Task: estimate the r²SCAN result for CoIr2 (P-3m1, #164).
Answer: ε″ (interband, 0.5 eV) 157, ε″ (interband, 0.75 eV) 125, ε″ (interband, 1 eV) 78, ε″ (interband, 1.25 eV) 58, ε″ (interband, 1.5 eV) 52 and ε″ (interband, 2 eV) 27

Task: estimate the r²SCAN result for CsS2V (C2/c, #15).
Answer: Eg (r2SCAN, no SOC) 0.40 eV